Computed values

According to RPBE on rescaled r2SCAN geometries, Cl_i in iridium monosilicide (IrSi) [Pnma] (another low site, Cl next to 2 Si and 3 Ir, host Si displaced off the lattice sites, 0.74 Å from the nearest ideal Si site) (remark: not checked against measurements; the small cell strains the interstitial, raising its energy) has an energy relative to r2SCAN's most stable site (Cl next to 1 Si and 3 Ir, host Si displaced off the lattice sites), without zero-point energy of 0.01 eV.